DFT results

We ran DFT-r2SCAN on the H_i–S_Ru defect pair in Ru (space group P6₃/mmc) (96-atom host supercell, defects separated by 2.42 Å, no host atom adjacent to both, 5 ruthenium atoms next to the hydrogen) and found that its S off-site displacement is 0.58 Å.